Computed values

PbS2 in Pnnm
functional: GW (G0W0 from HSE06)
theoretical band gap Eg: 1.33 eV

ZrTaV2Ge2 in P4mm, #99
functional: LDA
theoretical band gap Eg: 0.00 eV

LiNbFeSn in F-43m, #216
functional: DD-r2SCANH
theoretical band gap Eg: 1.00 eV

NbPd2 in Immm, #71
functional: MS-PBEl
theoretical band gap Eg: 0.00 eV

Ge4SeSTe2 in Pm, 1 + 1 superlattice
functional: B3LYP
remark: doubtful: the cells may differ in a second way, such as a distortion that only some of them made, so their differences needn't come from the stated change
theoretical band gap Eg: 0.89 eV

Al2SeSBrCl in Pm, 1 + 1 superlattice
functional: TPSS
theoretical band gap Eg: 2.73 eV

Rb2ZrI3Br3 in R3m, 1 + 1 superlattice
functional: HSE06
theoretical band gap Eg: 2.98 eV

PdNi3Ge2 in P4mm, #99
functional: LDA
theoretical band gap Eg: 0.00 eV

TiWRu6Al4 in Pmmm, #47, periodic 1/1 multilayer
functional: optB88-vdW
theoretical band gap Eg: 0.00 eV

Hf3Te2Se in R32, #155
functional: revTPSS
theoretical band gap Eg: 0.00 eV

PtGeTe in P2_13, #198
functional: HSE06
theoretical band gap Eg: 0.54 eV

α′-Ag3In in Pm-3m
functional: HSE06
theoretical band gap Eg: 0.00 eV